Relaxed structures from a DFT study of Al on Si's site at the C core of the 90° Shockley partial in SiC (F-43m)

They can include metastable forms and reference structures, such as a clean host or a free molecule. Learned potentials proposed many of the starting structures, and made any amorphous part.

The defect in the dipole's cell (AlC288Si287, net moment 1 μB), relaxed in r2SCAN:
576
Lattice="15.0888 -15.1411 0.0158 16.9147 15.1411 -0.0209 0 0 12.3218" pbc="T T T"
C 12.058 -10.414 0.01
Si 13.832 -9.781 0.01
C 8.438 -7.866 0.008
C 13.826 -7.882 0.007
Si 15.607 -7.255 0.006
C 15.645 -5.363 0.005
C 20.928 -5.381 0.006
Si 22.701 -4.783 0.022
Si 6.602 -4.699 0.01
Si 17.431 -4.735 0.003
C 22.752 -2.901 0.024
C 27.848 -2.917 0.005
C 6.527 -2.803 0.005
C 12.19 -2.821 0.002
C 17.534 -2.845 0
Si 2.878 -2.2 0.009
Si 14.031 -2.199 0.003
C 2.628 -0.31 0.026
C 14.283 -0.314 0.004
Si 0.812 0.324 -0.001
Si 6.047 0.368 0.022
C 16.27 2.211 -0.003
Si 18.076 2.842 -0.006
Si 12.823 2.901 -0.001
C 18.151 4.733 0
C 23.55 4.679 0.029
C 12.864 4.764 0.005
Si 25.361 5.338 0.016
Si 14.63 5.379 0.002
Si 19.952 5.352 0.005
C 9.341 7.243 -0.002
C 14.636 7.255 0.005
C 19.967 7.252 0.001
Si 11.106 7.856 0.019
Si 16.402 7.888 -0.001
Si 21.759 7.883 0.006
C 11.083 9.715 0.047
C 16.365 9.774 -0.006
C 21.733 9.789 -0.005
Si 12.829 10.359 0.005
Si 18.129 10.408 -0.008
C 18.035 12.298 -0.017
Si 10.921 0.503 0.125
Si 23.536 2.742 0.078
Si 24.525 -2.318 0.171
C 25.055 -0.5 0.606
Si 8.8 0.512 1.181
C 26.598 -0.486 1.31
C 13.06 -12.937 1.544
Si 14.812 -12.297 1.548
C 14.742 -10.406 1.548
C 20.034 -10.366 1.531
Si 16.504 -9.771 1.547
C 11.14 -7.871 1.547
C 16.493 -7.885 1.545
C 21.778 -7.881 1.539
Si 12.93 -7.251 1.548
Si 18.261 -7.251 1.544
C 18.291 -5.37 1.544
C 7.55 -5.294 1.547
C 12.969 -5.347 1.548
Si 20.066 -4.753 1.546
Si 9.367 -4.666 1.51
Si 14.772 -4.73 1.546
C 20.144 -2.873 1.54
C 14.876 -2.835 1.548
C 9.407 -2.73 1.454
Si 11.331 -2.157 1.527
Si 16.694 -2.205 1.539
C 22.153 -0.394 1.49
C 16.927 -0.319 1.526
Si 18.755 0.311 1.498
Si 30.173 0.314 1.508
C 3.266 2.229 1.533
C 13.641 2.222 1.54
C 18.949 2.198 1.528
C 8.448 2.32 1.469
Al 26.254 2.71 1.541
Si 20.789 2.801 1.534
Si 4.982 2.908 1.515
Si 15.423 2.852 1.54
Si 10.201 2.951 1.528
C 15.493 4.737 1.542
C 20.844 4.708 1.542
C 10.219 4.796 1.539
C 26.246 4.753 1.538
Si 6.697 5.406 1.509
Si 11.99 5.384 1.545
Si 17.275 5.368 1.54
C 17.29 7.259 1.54
C 22.668 7.252 1.549
Si 13.749 7.876 1.546
Si 19.073 7.888 1.54
C 13.715 9.749 1.547
C 19.042 9.786 1.535
Si 15.464 10.396 1.535
Si 20.822 10.426 1.534
C 15.375 12.278 1.522
Si 17.111 12.93 1.521
C 16.897 14.82 1.515
Si 11.116 -9.799 1.551
Si 23.548 -7.289 1.55
Si 7.547 -7.233 1.558
C 23.544 -5.445 1.559
Si 25.294 -4.832 1.625
C 3.828 -2.815 1.554
Si 21.919 -2.273 1.553
Si 26.967 -2.318 1.553
Si 5.61 -2.151 1.567
C 5.338 -0.26 1.611
C 11.735 -0.296 1.588
Si 3.476 0.346 1.561
Si 13.493 0.334 1.557
Si 22.659 5.321 1.567
C 11.989 7.244 1.556
C 25.265 -2.993 1.716
C 24.283 2.069 1.659
Si 23.899 0.236 1.86
C 9.088 -0.276 2.912
Si 8.594 -2.112 3.028
C 29.29 -0.341 3.011
Si 21.332 0.268 3.02
Si 27.411 0.284 2.974
Si 7.58 2.954 3.018
C 7.581 4.803 3.045
C 15.722 -12.926 3.088
Si 17.465 -12.283 3.091
C 12.054 -10.421 3.087
C 17.399 -10.401 3.086
Si 13.83 -9.785 3.086
Si 19.149 -9.758 3.081
C 8.438 -7.869 3.104
C 13.826 -7.886 3.086
C 19.134 -7.888 3.083
Si 15.607 -7.257 3.085
Si 20.896 -7.271 3.081
Si 10.236 -7.232 3.082
C 15.646 -5.366 3.085
C 20.904 -5.417 3.085
C 10.257 -5.298 3.073
Si 22.67 -4.844 3.092
Si 12.08 -4.706 3.087
Si 17.431 -4.736 3.083
Si 6.653 -4.644 3.093
C 22.674 -3.021 3.089
C 27.851 -2.903 3.1
C 12.161 -2.803 3.096
C 17.531 -2.849 3.081
C 6.647 -2.669 3.091
Si 2.869 -2.201 3.087
Si 14.021 -2.194 3.09
Si 19.323 -2.224 3.077
C 2.632 -0.308 3.086
C 14.284 -0.308 3.108
C 19.535 -0.338 3.057
Si 0.823 0.325 3.069
Si 16.099 0.325 3.083
Si 10.864 0.354 3.097
C 27.295 2.14 3.129
C 11.013 2.24 3.062
C 16.277 2.211 3.078
C 21.628 2.155 3.108
C 5.828 2.348 3.067
Si 18.082 2.84 3.074
Si 29.028 2.811 3.067
Si 12.79 2.859 3.077
C 12.845 4.737 3.084
C 18.156 4.734 3.078
C 23.545 4.679 3.127
Si 25.361 5.333 3.073
Si 9.344 5.404 3.074
Si 14.619 5.365 3.081
Si 19.958 5.355 3.082
C 14.629 7.245 3.084
C 9.339 7.254 3.082
C 19.977 7.263 3.079
Si 11.109 7.851 3.102
Si 16.398 7.883 3.08
Si 21.774 7.899 3.084
C 11.092 9.7 3.129
C 16.362 9.769 3.076
C 21.764 9.828 3.075
Si 12.828 10.362 3.093
Si 18.126 10.405 3.072
C 18.03 12.295 3.063
Si 14.468 12.918 3.054
Si 6.003 0.503 3.2
Si 23.514 2.745 3.178
Si 24.355 -2.343 3.267
C 23.839 -0.518 3.73
Si 8.117 0.517 4.268
C 22.298 -0.504 4.405
C 26.733 -0.391 4.548
C 13.061 -12.937 4.627
Si 14.815 -12.3 4.629
C 14.74 -10.408 4.628
C 20.033 -10.364 4.63
Si 11.148 -9.787 4.624
Si 16.503 -9.773 4.627
C 11.141 -7.873 4.623
C 16.491 -7.887 4.626
C 21.779 -7.879 4.622
Si 12.934 -7.252 4.624
Si 18.259 -7.254 4.623
Si 23.548 -7.28 4.638
Si 7.544 -7.232 4.637
C 12.971 -5.351 4.622
C 18.287 -5.376 4.624
C 23.545 -5.429 4.645
C 7.548 -5.297 4.636
Si 20.061 -4.766 4.623
Si 9.364 -4.668 4.625
Si 14.774 -4.732 4.624
C 20.133 -2.894 4.621
C 3.812 -2.831 4.622
C 14.88 -2.841 4.624
C 9.401 -2.733 4.623
Si 21.906 -2.328 4.611
Si 26.959 -2.272 4.63
Si 5.581 -2.154 4.627
Si 16.695 -2.206 4.621
C 16.927 -0.32 4.621
Si 3.422 0.341 4.641
Si 13.437 0.342 4.646
Si 18.735 0.315 4.603
Si 30.156 0.313 4.568
C 3.261 2.23 4.62
C 13.63 2.222 4.621
C 18.934 2.204 4.621
C 8.438 2.322 4.554
Si 15.421 2.849 4.617
Si 20.763 2.817 4.625
Si 26.358 2.796 4.625
Si 4.98 2.913 4.621
Si 10.195 2.909 4.598
C 15.491 4.735 4.621
C 20.836 4.719 4.628
C 26.281 4.71 4.619
C 10.215 4.77 4.61
Si 22.651 5.334 4.645
Si 6.699 5.405 4.596
Si 11.985 5.375 4.626
Si 17.275 5.365 4.619
C 11.987 7.237 4.638
C 17.289 7.255 4.619
C 22.664 7.258 4.631
Si 13.749 7.87 4.626
Si 19.071 7.884 4.619
C 13.718 9.742 4.626
C 19.039 9.78 4.612
Si 15.464 10.397 4.614
Si 20.817 10.418 4.613
C 15.373 12.284 4.601
Si 17.112 12.931 4.6
C 16.897 14.822 4.583
Si 25.302 -4.824 4.683
C 25.277 -2.977 4.739
Si 11.293 -2.159 4.652
C 5.184 -0.284 4.678
C 11.571 -0.27 4.693
C 24.558 2.139 4.738
Si 24.987 0.26 4.947
C 7.825 -0.285 5.98
Si 21.512 0.26 6.047
Si 8.322 -2.147 6.1
C 19.627 -0.339 6.103
C 29.365 -0.34 6.123
Si 27.565 0.265 6.078
C 21.685 2.157 6.138
C 5.877 2.258 6.145
Si 7.587 2.941 6.106
C 7.58 4.792 6.13
Si 9.345 5.392 6.149
C 18.035 12.298 6.145
Si 14.471 12.909 6.141
C 15.721 -12.926 6.17
Si 17.462 -12.282 6.172
C 12.057 -10.416 6.17
C 17.399 -10.397 6.168
Si 13.836 -9.781 6.169
Si 19.149 -9.74 6.163
C 8.443 -7.882 6.177
C 13.824 -7.883 6.167
C 19.139 -7.869 6.164
Si 15.607 -7.255 6.167
Si 20.907 -7.252 6.163
Si 10.241 -7.246 6.163
C 15.644 -5.364 6.166
C 20.928 -5.381 6.167
C 10.271 -5.328 6.152
Si 22.701 -4.784 6.183
Si 6.601 -4.699 6.173
Si 12.089 -4.719 6.163
Si 17.432 -4.734 6.164
C 22.753 -2.901 6.184
C 27.847 -2.919 6.167
C 6.526 -2.803 6.168
C 12.19 -2.823 6.163
C 17.535 -2.845 6.162
Si 2.878 -2.2 6.17
Si 14.03 -2.2 6.164
Si 19.336 -2.221 6.153
C 2.629 -0.31 6.188
C 14.283 -0.314 6.166
Si 0.814 0.324 6.16
Si 16.088 0.324 6.154
Si 6.048 0.368 6.182
C 16.269 2.211 6.16
C 27.269 2.157 6.174
C 11.064 2.345 6.154
Si 18.074 2.843 6.157
Si 23.549 2.752 6.221
Si 29.046 2.826 6.151
Si 12.823 2.901 6.16
C 18.15 4.733 6.162
C 23.549 4.68 6.189
C 12.864 4.764 6.166
Si 25.355 5.324 6.159
Si 14.629 5.38 6.163
Si 19.951 5.353 6.166
C 9.341 7.243 6.158
C 14.636 7.255 6.166
C 19.966 7.253 6.163
Si 11.106 7.855 6.18
Si 16.402 7.888 6.16
Si 21.757 7.883 6.167
C 11.083 9.714 6.208
C 16.365 9.774 6.155
C 21.732 9.789 6.157
Si 12.829 10.357 6.165
Si 18.129 10.408 6.153
Si 24.525 -2.322 6.33
Si 10.921 0.503 6.286
C 25.056 -0.502 6.765
Si 8.799 0.512 7.342
C 26.592 -0.496 7.474
C 9.406 -2.732 7.615
C 22.169 -0.382 7.65
C 8.448 2.32 7.63
C 13.061 -12.936 7.704
Si 14.818 -12.296 7.709
C 14.742 -10.406 7.709
C 20.035 -10.366 7.692
Si 11.132 -9.809 7.712
Si 16.506 -9.771 7.708
C 11.131 -7.887 7.708
C 16.493 -7.884 7.706
C 21.778 -7.881 7.7
Si 12.929 -7.258 7.709
Si 23.548 -7.29 7.711
Si 7.546 -7.238 7.719
Si 18.262 -7.25 7.705
C 12.965 -5.353 7.709
C 18.293 -5.369 7.705
C 23.543 -5.445 7.72
C 7.55 -5.298 7.708
Si 20.068 -4.752 7.707
Si 9.366 -4.668 7.671
Si 14.771 -4.732 7.707
C 20.148 -2.869 7.701
C 3.828 -2.815 7.715
C 14.875 -2.837 7.709
Si 21.925 -2.27 7.714
Si 26.966 -2.328 7.714
Si 5.61 -2.151 7.728
Si 11.33 -2.159 7.689
Si 16.695 -2.205 7.7
C 11.734 -0.297 7.749
C 16.929 -0.319 7.687
Si 3.478 0.347 7.722
Si 13.493 0.334 7.718
Si 18.759 0.312 7.659
Si 30.175 0.313 7.669
C 3.269 2.23 7.693
C 13.639 2.222 7.702
C 18.954 2.199 7.689
Si 26.275 2.724 7.709
Si 20.796 2.803 7.695
Si 4.985 2.909 7.676
Si 15.421 2.852 7.701
Si 10.201 2.951 7.689
C 15.492 4.737 7.703
C 20.845 4.708 7.704
C 26.244 4.666 7.699
C 10.219 4.796 7.7
Si 22.658 5.323 7.728
Si 6.698 5.407 7.67
Si 11.99 5.384 7.706
Si 17.275 5.369 7.701
C 11.989 7.244 7.717
C 17.29 7.259 7.701
C 22.667 7.25 7.71
Si 13.749 7.875 7.707
Si 19.072 7.889 7.701
C 13.716 9.749 7.708
C 19.042 9.786 7.696
Si 15.464 10.396 7.696
Si 20.822 10.426 7.695
C 15.374 12.28 7.683
Si 17.111 12.93 7.682
C 16.897 14.821 7.676
Si 25.293 -4.835 7.786
C 5.339 -0.26 7.772
C 24.383 2.106 7.817
C 25.264 -2.995 7.876
Si 23.921 0.233 8.03
C 9.087 -0.277 9.072
Si 27.4 0.266 9.121
C 15.728 -12.926 9.245
C 12.054 -10.424 9.249
C 17.4 -10.401 9.247
Si 13.834 -9.785 9.249
Si 19.15 -9.757 9.242
C 13.825 -7.887 9.247
C 19.134 -7.887 9.244
Si 15.607 -7.257 9.246
Si 20.896 -7.271 9.242
Si 10.236 -7.237 9.246
C 15.645 -5.366 9.246
C 20.904 -5.416 9.246
C 10.256 -5.303 9.233
Si 12.079 -4.708 9.248
Si 17.431 -4.735 9.244
C 17.532 -2.848 9.241
Si 2.869 -2.201 9.248
Si 19.325 -2.223 9.238
Si 8.594 -2.113 9.188
C 2.633 -0.309 9.247
C 19.541 -0.336 9.217
C 29.284 -0.338 9.169
Si 0.826 0.325 9.229
Si 16.099 0.325 9.244
Si 21.34 0.269 9.18
C 11.012 2.24 9.223
C 16.277 2.212 9.237
C 27.247 2.162 9.211
C 5.829 2.348 9.228
Si 18.082 2.841 9.233
Si 29.037 2.814 9.22
Si 12.789 2.859 9.238
Si 7.581 2.955 9.179
C 12.845 4.737 9.245
C 18.156 4.735 9.238
C 7.581 4.803 9.206
Si 9.344 5.404 9.235
Si 14.619 5.365 9.243
Si 19.958 5.356 9.243
C 14.629 7.245 9.245
C 9.339 7.253 9.244
C 19.976 7.263 9.24
Si 16.397 7.883 9.241
Si 21.773 7.899 9.246
C 16.362 9.77 9.236
C 21.763 9.828 9.235
Si 18.126 10.405 9.233
C 18.03 12.295 9.223
Si 14.466 12.918 9.215
Si 17.469 -12.283 9.25
C 8.442 -7.884 9.257
Si 22.671 -4.843 9.253
Si 6.652 -4.644 9.253
C 22.676 -3.019 9.25
C 27.851 -2.906 9.261
C 12.16 -2.805 9.257
C 6.647 -2.67 9.251
Si 14.021 -2.194 9.251
C 14.284 -0.309 9.269
Si 10.863 0.354 9.258
C 21.654 2.156 9.257
C 23.547 4.68 9.29
Si 25.357 5.321 9.251
Si 11.109 7.85 9.263
C 11.092 9.699 9.29
Si 12.829 10.36 9.254
Si 24.358 -2.345 9.43
Si 6.003 0.504 9.361
Si 23.54 2.754 9.352
C 23.843 -0.514 9.895
Si 8.117 0.517 10.429
C 22.3 -0.503 10.566
C 26.733 -0.392 10.699
Si 30.158 0.312 10.729
C 8.438 2.322 10.715
C 16.898 14.822 10.741
C 13.064 -12.937 10.772
Si 14.817 -12.3 10.782
C 14.74 -10.408 10.789
C 20.033 -10.364 10.791
Si 11.149 -9.787 10.794
Si 16.504 -9.773 10.788
C 11.141 -7.873 10.784
C 16.491 -7.886 10.787
C 21.779 -7.879 10.783
Si 12.934 -7.252 10.787
Si 18.259 -7.254 10.784
Si 23.548 -7.28 10.799
Si 7.544 -7.232 10.796
C 12.971 -5.351 10.783
C 18.288 -5.376 10.785
C 23.545 -5.429 10.806
C 7.548 -5.297 10.791
Si 20.061 -4.765 10.784
Si 25.302 -4.824 10.845
Si 9.364 -4.668 10.785
Si 14.774 -4.732 10.785
C 20.134 -2.893 10.782
C 3.812 -2.831 10.783
C 14.881 -2.841 10.785
C 9.401 -2.733 10.783
Si 21.907 -2.328 10.773
Si 26.959 -2.271 10.79
Si 5.581 -2.154 10.788
Si 11.293 -2.159 10.812
Si 16.695 -2.205 10.782
C 5.184 -0.284 10.839
C 16.928 -0.319 10.78
Si 3.423 0.341 10.801
Si 13.437 0.343 10.807
Si 18.736 0.315 10.762
C 3.261 2.23 10.781
C 13.63 2.222 10.782
C 18.937 2.204 10.775
Si 15.421 2.849 10.777
Si 20.768 2.817 10.78
Si 26.361 2.796 10.802
Si 4.981 2.913 10.782
Si 10.195 2.909 10.759
C 15.491 4.735 10.782
C 20.837 4.719 10.787
C 26.282 4.71 10.784
C 10.215 4.769 10.771
Si 22.652 5.334 10.814
Si 6.699 5.405 10.757
Si 11.985 5.375 10.787
Si 17.275 5.365 10.78
C 11.987 7.237 10.799
C 17.289 7.255 10.78
C 22.664 7.258 10.79
Si 13.749 7.87 10.787
Si 19.071 7.884 10.78
C 13.718 9.741 10.788
C 19.039 9.78 10.773
Si 15.464 10.397 10.775
Si 20.817 10.417 10.774
C 15.374 12.284 10.76
Si 17.112 12.931 10.761
C 25.278 -2.977 10.901
C 11.571 -0.27 10.854
C 24.561 2.14 10.905
Si 24.991 0.261 11.117
C 7.825 -0.285 12.142
Si 21.505 0.26 12.211
Si 27.575 0.274 12.226
C 15.717 -12.927 12.329
Si 17.46 -12.282 12.332
C 17.399 -10.397 12.329
Si 19.148 -9.741 12.324
C 19.139 -7.87 12.325
Si 20.907 -7.252 12.324
Si 10.24 -7.241 12.327
C 10.272 -5.323 12.312
Si 12.09 -4.717 12.324
Si 19.334 -2.221 12.314
Si 8.322 -2.147 12.261
C 19.622 -0.34 12.262
C 29.371 -0.346 12.282
Si 16.088 0.324 12.313
C 27.326 2.131 12.253
C 21.669 2.156 12.292
C 5.876 2.257 12.307
C 11.064 2.345 12.315
Si 29.044 2.82 12.302
Si 7.587 2.941 12.267
C 7.58 4.791 12.291
Si 9.345 5.392 12.31
Si 14.473 12.909 12.301
